Computed values

r2SCAN+rVV10 gives a vacuum-separated HfO2 (201) slab containing 8 cation planes and constructed from the antipolar orthorhombic structure (space group Pbca) (top and bottom surfaces each with 3 H2O added per 74 Å², Miller indices of the 10.0 × 5.2 × 5.0 Å cell) (remark: not checked against measurements; sensitive to the arrangement of H) a spacing between cation layers 1 and 2 (counted from the face with the higher vacuum level) of 1.661 Å, a spacing between cation layers 2 and 3 (counted from the face with the higher vacuum level) of 1.834 Å, a spacing between cation layers 3 and 4 (counted from the face with the higher vacuum level) of 1.754 Å, a spacing between cation layers 4 and 5 (counted from the face with the higher vacuum level) of 1.787 Å, a spacing between cation layers 5 and 6 (counted from the face with the higher vacuum level) of 1.755 Å and a spacing between cation layers 6 and 7 (counted from the face with the higher vacuum level) of 1.830 Å.